We ran r2SCAN+rVV10 shifted to the HSE06 gap on NaAuPaTe3 in P2_1/m, No. 11 and found that its calculated onset above band gap is 0.16 eV, its onset of direct absorption at 10 per μm is 2.23 eV, its direct absorption at 589 nm is 8.0 per μm and its efficiency of an ideal solar cell 0.5 μm thick by direct absorption is 22.2 %.
When Ba2Mn2S5 in C2/m is calculated with r2SCAN + SOC, the orbital moments (spins along b, Mn) is 0.004 μB and the orbital moments (spins along [2 0 −1], Mn) is 0.000 μB.